* orthorhombic Ge2ON2 (Cmc2_1, no. 36), neutral N vacancy (V_N), N-rich chemical potentials: r²SCAN formation energy 3.12 eV
* rhombohedral Hf7Ba2O16 (R-3, no. 148), neutral O vacancy (V_O), O-rich chemical potentials: r²SCAN formation energy 6.60 eV
* stannite copper cadmium germanium sulfide, neutral Cu vacancy (V_Cu), Cu-rich chemical potentials: r²SCAN formation energy 0.62 eV
* tetragonal zinc thiogallate (P-42m, no. 111), neutral S vacancy (V_S), S-rich chemical potentials: r²SCAN formation energy 2.99 eV
* hexagonal V2SiC (P6_3/mmc, no. 194), neutral Si vacancy (Vac_Si), Si-rich chemical potentials: r²SCAN formation energy 1.22 eV
* Na2GeTeO6 (R3), neutral O vacancy, O-rich: r²SCAN formation energy 2.84 eV
* orthorhombic BiNi2S (Pmma, no. 51), neutral S vacancy (V_S), S-rich chemical potentials: r²SCAN formation energy 1.93 eV
* Ca5Sb2Te2 (Cmce), neutral Ca vacancy, Ca-rich: r²SCAN formation energy 2.76 eV
* tetragonal VNb9O25 (I-4, no. 82), neutral O vacancy (Vac_O), O-rich chemical potentials: r²SCAN formation energy 3.38 eV
* KAuCd3 (I4mm), neutral Cd vacancy, Cd-rich: r²SCAN formation energy 0.50 eV
* monoclinic Ba2SiSe4 (P2_1/m, no. 11), neutral Se vacancy (V_Se), Se-rich chemical potentials: r2SCAN+rVV10 formation energy 2.61 eV
* orthorhombic Al5O9B (Cmc2_1, no. 36), neutral O vacancy (V_O), O-rich chemical potentials: HSE formation energy 6.42 eV
* tetragonal ordered Mg0.5Zn0.5O (I-42d, no. 122), neutral Zn vacancy (V_Zn), Zn-rich chemical potentials: r2SCAN+rVV10 formation energy 6.83 eV
* orthorhombic HfSe5 (Cmcm, no. 63), neutral Hf vacancy (V_Hf), Hf-rich chemical potentials: r2SCAN+rVV10 formation energy 6.76 eV
* monoclinic AuO (P2_1/c, no. 14), neutral O vacancy (V_O), O-rich chemical potentials: r²SCAN formation energy 1.80 eV
* orthorhombic InZnPd (Cmcm, no. 63), neutral Zn vacancy (V_Zn), Zn-rich chemical potentials: r²SCAN formation energy 0.89 eV
* orthorhombic Ag4Sr3Si4 (Immm, no. 71), neutral Sr vacancy (V_Sr), Sr-rich chemical potentials: r²SCAN formation energy 3.60 eV
* monoclinic InZnAgTe3 (Cm, no. 8), neutral Ag vacancy (V_Ag), Ag-rich chemical potentials: r2SCAN+rVV10 formation energy 0.29 eV
* H-type lanthanum disilicate (P-1, no. 2), neutral O vacancy (V_O), O-rich chemical potentials: r²SCAN formation energy 5.73 eV
* orthorhombic Ni5ZrO10B2 (Pmc2_1, no. 26), neutral Ni vacancy (V_Ni), Ni-rich chemical potentials: r2SCAN+U formation energy 1.77 eV
* stannite-type copper magnesium tin sulfide, neutral S vacancy (V_S), S-rich chemical potentials: r²SCAN formation energy 2.09 eV
* hexagonal W5N6 (P6_3/mcm, no. 193), neutral N vacancy (V_N), N-rich chemical potentials: r²SCAN formation energy 1.67 eV
* monoclinic MoIrO6 (P2_1/c, no. 14), neutral O vacancy (V_O), O-rich chemical potentials: r²SCAN formation energy 1.47 eV
* triclinic Ga2Zn3CdAg2S8 (P1, no. 1), neutral Ag vacancy (V_Ag), Ag-rich chemical potentials: r²SCAN formation energy 1.36 eV
* Sr2AlO4 (I4/mmm), neutral O vacancy, O-rich: r²SCAN formation energy -0.09 eV
* pyrophanite (MnTiO3) (R-3), neutral O vacancy, O-rich: r²SCAN formation energy 5.86 eV
* α-quartz GeO2 (P3221), neutral O vacancy, O-rich: r²SCAN formation energy 3.35 eV
* scheelite-type yttrium orthovanadate (I4_1/a, no. 88), neutral O vacancy (Vac_O), O-rich chemical potentials: r²SCAN formation energy 4.85 eV
* orthorhombic Cu3PtLa2 (Fmmm, no. 69), neutral Cu vacancy (V_Cu), Cu-rich chemical potentials: r²SCAN formation energy 0.51 eV
* Cu2ZnSnTe2Se2 (C2), neutral Se vacancy, Se-rich: r2SCAN+rVV10 formation energy 2.18 eV
* CaSc5Pd6 (Cmmm), neutral Sc vacancy, Sc-rich: r²SCAN formation energy 1.96 eV
* rhombohedral TaHf3C4 (R-3m, no. 166), neutral C vacancy (V_C), C-rich chemical potentials: r²SCAN formation energy 1.08 eV